DFT results

O vacancy near the SiO2/polar-Al0.25Ga0.75N interfaces, 5.9 Å into the amorphous SiO2 from interface 1, the metal face, (0001), of Al0.25Ga0.75N against SiO2, total charge 0, reaction: among the atoms of Si-Si + H2, a step that breaks H-H and forms Si-H and Si-H / RPBE (remark: one path at one site in one model; a more direct path may be much lower; may include a change elsewhere in the stack; not checked against measurements) / transition-state energy relative to the isolated neutral site and gas-phase H2: 2.20 eV